First-principles data

HSE06 with spin–orbit coupling gives holes in PbAs2O6 [P-31m] a Seebeck coefficient S at T = 900 K and doping concentration 1e+18 cm⁻³ of 659 uV/K, a Seebeck coefficient S at T = 900 K and doping concentration 1e+19 cm⁻³ of 462 uV/K, a Seebeck coefficient S at T = 900 K and doping concentration 1e+20 cm⁻³ of 270 uV/K and a Seebeck coefficient S at T = 900 K and doping concentration 1e+21 cm⁻³ of 126 uV/K.
r²SCAN with spin–orbit coupling predicts that free carriers (electrons) in orthorhombic BiMg2VO6 [Cmcm] has a Seebeck coefficient S at T = 900 K and doping concentration 1e+18 cm⁻³ of -693 uV/K, a Seebeck coefficient S at T = 900 K and doping concentration 1e+19 cm⁻³ of -495 uV/K, a Seebeck coefficient S at T = 900 K and doping concentration 1e+20 cm⁻³ of -296 uV/K and a Seebeck coefficient S at T = 900 K and doping concentration 1e+21 cm⁻³ of -100 uV/K.